First-principles data

According to r2SCAN, a neutral Pd-on-Al antisite in Zr2Pd2Cu2GaAl (P-4m2) (32-atom cell) has a mean outward relaxation of the nearest neighbours around the defect of 0.093 Å and a max. displacement of host atoms of 0.253 Å. At the HSE06 level, KBC4N4 (I41/a) shows a computed maximum bandgap in the neighbourhood of the Fermi energy of 7.850 eV and a computed HOMO-LUMO energy gap ΔEHL of 7.850 eV. At the SevenNet-0 (machine-learned potential) level, InCo2Ti2 (P4/mbm) shows an elastic stiffness c44 of 35.15 GPa, a νH of 0.383, a vL (polycrystal) of 4.874 km s⁻¹, a transverse sound velocity vt of the polycrystalline aggregate of 2.123 km s⁻¹ and a Debye temperature derived from elastic moduli of 291.5 K. According to Hartree-Fock, substitutional In on the Hg site (InHg) in HgMg3Te4 (P-43m) (1 of 4 replaced) has a largest local spin magnetic moment μ_spin of 0.300 μB.